r²SCAN predicts that Ca₃MgO₄ (Cmmm, #65) has a computed band-gap energy of 4.5 eV.
HISS+SOC gives Cu₃PtGa₄ (P4/mmm, #123) (at the lattice parameters of Ir₃PtGa₄) a computed band-gap energy of 0.0 eV.
GLLB-SC gives Sc₂GaN₃ (P3̄m1, #164) a computed band-gap energy of 2.3 eV.
HSE predicts that Ba3CaSi8 (R32) has a computed band-gap energy of 0.2 eV.
HSEsol predicts that Cs₃TlIn₂O₆ (C2/m, #12) has a computed band-gap energy of 2.7 eV.
B3LYP gives BaPbTe2 (R3m) a computed band-gap energy of 2.4 eV.
DD-RSH-CAM gives beryllium selenide (P3̄m1, #164) a computed band-gap energy of 4.3 eV. Measurements on BeSe (F-43m) find a band gap of 4.2 eV.
HSE gives Sr₂AgAl (P4/mmm, #123) a computed band-gap energy of 0.0 eV.